DFT results

1. initially clean Al(111) with 3.6 Cl atoms added per nm², recoil ejection of AlCl from the surface, kick along the outward normal to the group fragment of 1 Al and 1 Cl as a whole with ligands that it shared with its neighbours, which has 8 Al-Al and 1 Cl-Al bonds to the surface and whose Al lies 3.55 Å below the highest atom, 0.83 nm² cell at 0 K, one trajectory after a recoil of 4.001 eV: r2SCAN molecular dynamics magnetic moment within the fragment of 1 Al and 1 Cl's atomic spheres (at 159.52 fs) 0.00 μB, magnetic moment within the fragment of 1 Al and 1 Cl's atomic spheres (at 198.48 fs) 0.00 μB, magnetic moment within the fragment of 1 Al and 1 Cl's atomic spheres (at 245.23 fs) 0.00 μB, magnetic moment within the fragment of 1 Al and 1 Cl's atomic spheres (at 288.08 fs) 0.00 μB